r2SCAN meta-GGA run on Hf4AuC2Bi (#187) finished: unscreened plasma energy of the conduction electrons = 3.96 eV, lowest unscreened intraband plasma energy over electric-field directions = 2.98 eV, lowest plasmon energy = 16.10 eV, quasi-static Q_LSPR (−ε1/ε2) at 633 nm = 0.17, total solar absorptance of an opaque surface = 41 %, T_lum (film thickness 10 nm) = 29 %
r2SCAN meta-GGA run on ordered Ba0.5Ca0.5Sn2 (#216) finished: unscreened plasma energy of the conduction electrons = 2.07 eV, lowest plasmon energy = 11.69 eV, quasi-static Q_LSPR (−ε1/ε2) at 633 nm = 1.3, total solar absorptance of an opaque surface = 24 %, T_lum (film thickness 10 nm) = 35 %, average imaginary part of the interband relative permittivity (800–2500 nm) = 85